Simulation summary

Task: estimate the r²SCAN+rVV10 result for TaCl5 adsorbed on a full inhibitor layer of aniline (bound by aniline → C6H6N* + ½ H2; 5.4 per nm²), less one molecule per cell, on clean Cu(111) (1.48 nm² surface unit cell).
Answer: shortest distance from the molecule's Cl to an inhibitor's H 2.89 Å, height of the precursor's Ta above the undisturbed layer's top heavy atom 3.3 Å and net Bader charge of the adsorbed molecule -0.13 e

Q: What does r²SCAN+rVV10 give for MoCl5 adsorbed on a full inhibitor layer of acetylacetone (enol) (bound by Hacac + OH* → C5H7O2* + H2O; 3.0 per nm²), less one molecule per cell, on hydroxylated ZrO2(-111) in the monoclinic phase, with 4.5 bridging OH/nm² (1.33 nm² surface unit cell) (remark: the reference layer relaxed to a lower form)?
A: The shortest distance from the molecule's Cl to an inhibitor's H is 2.80 Å, the height of the precursor's Mo above the undisturbed layer's top heavy atom is 1.2 Å and the net Bader charge of the adsorbed molecule is -0.27 e.

Task: estimate the r²SCAN+rVV10 result for MoCl5 adsorbed on a full inhibitor layer of hexanethiol (bound by HexSH → C6H13S* + ½ H2; 5.6 per nm²), less one molecule per cell, on clean TiN (100) facet (1.78 nm² surface unit cell) (remark: the adsorbed precursor is ionized, so this holds only at about one per cell).
Answer: shortest distance from the molecule's Cl to an inhibitor's H 2.71 Å, height of the precursor's Mo above the undisturbed layer's top heavy atom 1.5 Å and net Bader charge of the adsorbed molecule -0.50 e

Task: estimate the r²SCAN+rVV10 result for Si2Cl6 adsorbed on a full inhibitor layer of butanethiol (bound by BuSH → C4H9* + S* + ½ H2; 2.7 per nm²) on bare W(110) (1.48 nm² cell).
Answer: shortest distance from the molecule's Cl to an inhibitor's H 2.75 Å, height of the precursor's Si above the undisturbed layer's top heavy atom 1.7 Å and net Bader charge of the adsorbed molecule -0.02 e

Task: estimate the r²SCAN+rVV10 result for MoCl5 adsorbed on a full inhibitor layer of butyltrihydroxysilane (bound by Si(nBu)(OH)3 + H* → SiC4H11O2* + H2O; 2.8 per nm²), less one molecule per cell, on amorphous SiO2 film surface with an areal OH density of 4.1/nm² (1.45 nm² surface unit cell) (remark: one patch of a glass that a learned potential made; the slab has a lower form).
Answer: shortest distance from the molecule's Cl to an inhibitor's H 2.46 Å, shortest distance from the molecule's Cl to the surface's H 2.10 Å, shortest distance from the molecule's Mo to an inhibitor's O 2.20 Å, height of the precursor's Mo above the undisturbed layer's top heavy atom -1.6 Å and net Bader charge of the adsorbed molecule -0.09 e

Task: estimate the r²SCAN+rVV10 result for MoCl5 adsorbed on a full inhibitor layer of phenol (bound by phenol → C6H5O* + ½ H2; 2.6 per nm²) on clean Mo(110) (1.54 nm² surface unit cell) (remark: the adsorbed precursor is ionized, so this holds only at about one per cell).
Answer: shortest distance from the molecule's Cl to an inhibitor's H 2.45 Å, height of the precursor's Mo above the undisturbed layer's top heavy atom 3.6 Å and net Bader charge of the adsorbed molecule -0.79 e

Q: What does r²SCAN+rVV10 give for MoCl5 adsorbed on a full inhibitor layer of aniline (bound by aniline → C6H6N* + H*; 4.5 per nm²), less one molecule per cell, on clean C54-TiSi2(001) surface (1.57 nm² surface unit cell) (remark: the slab has a lower form)?
A: The shortest distance from the molecule's Cl to an inhibitor's H is 2.39 Å, the shortest distance from the molecule's Cl to the surface's Ti is 2.52 Å, the height of the precursor's Mo above the undisturbed layer's top heavy atom is -1.4 Å and the net Bader charge of the adsorbed molecule is -0.81 e.

Q: What does r²SCAN+rVV10 give for MoCl5 adsorbed on a full inhibitor layer of acetylacetone (enol) (bound by Hacac → C5H7O2* + ½ H2; 2.5 per nm²) on bare Ru(0001) (1.57 nm² cell) (remark: it binds more strongly between the inhibitors; the adsorbed precursor is ionized, so this holds only at about one per cell)?
A: The shortest distance from the molecule's Cl to an inhibitor's H is 2.56 Å, the height of the precursor's Mo above the undisturbed layer's top heavy atom is -0.3 Å and the net Bader charge of the adsorbed molecule is -0.86 e.

Task: estimate the r²SCAN+rVV10 result for dichlorobis(cyclopentadienyl)hafnium adsorbed on a full inhibitor layer of bis(dimethylamino)dimethylsilane (bound by SiMe2(NMe2)2 + H* → SiC4H12N* + C2H7N; 1.7 per nm²) on amorphous HfO2 film surface with an areal OH density of 6.7/nm² (1.19 nm² surface unit cell) (remark: one patch of a glass that a learned potential made).
Answer: shortest distance from the molecule's Cl to an inhibitor's H 2.82 Å, height of the precursor's Hf above the undisturbed layer's top heavy atom 1.2 Å and net Bader charge of the adsorbed molecule 0.00 e

Q: What does r²SCAN+rVV10 give for MoOCl4 adsorbed on a full inhibitor layer of acetylacetone (enol) (bound by Hacac + OH* → C5H7O2* + H2O; 3.6 per nm²), less one molecule per cell, on amorphous Al2O3 film surface with an areal OH density of 7.2/nm² (1.11 nm² surface unit cell) (remark: a better pose may have been missed; one patch of a glass that a learned potential made; the slab has a lower form)?
A: The shortest distance from the molecule's Cl to an inhibitor's H is 2.65 Å, the height of the precursor's Mo above the undisturbed layer's top heavy atom is 0.4 Å and the net Bader charge of the adsorbed molecule is -0.40 e.